Hf2Sn2O in P4/mmm by r²SCAN → formation energy -0.73 eV per atom
MgGeN2 in R3m by LDA (remark: doubtful: the gap is so narrow that the bands may be inverted) → hole mass (harmonic mean over directions) 0.331 m_e
SnSi4O9 in C2 by PBEsol → highest zone-centre vibration of the computed cell 1067 cm⁻¹
ordered Mg0.5Zn0.5O in P-4m2, biaxially strained by -1.5% in the (001) plane by r²SCAN → strain normal to the (001) plane 2.120 %
HgBe3STe3 in Amm2 by vdW-DF2 → hole mass (harmonic mean over directions) 0.180 m_e
BaPb5Sr2Ta4O18 in P-6 by HSE06 → formation energy -2.36 eV per atom
ZrAgGa2 in P4/mmm by HSE06 → theoretical band gap 0.00 eV
Nb2W2O11 in R-3m by HSE06+D3 → volume 15.6 Å³ per atom
ordered NbAs0.125P0.875 in Cmm2 by r²SCAN → lowest optical phonon at the zone centre (negative if imaginary) 92.28 cm⁻¹
Cd2HgZn2Te5 in R3m by r²SCAN (remark: doubtful) → mean lattice thermal conductivity at 300 K 2.063 W/(m K), lattice thermal conductivity along the c axis at 300 K 1.274 W/(m K), mean lattice thermal conductivity at 300 K with a single isotope of each element 2.091 W/(m K)
CaAgSb in F-43m by vdW-DF-cx → bulk modulus 59 GPa
MgCdZnS3 in P1, using the MgCdZnSe3 cell parameters by GW (G₀W₀@PBE) → theoretical band gap 2.68 eV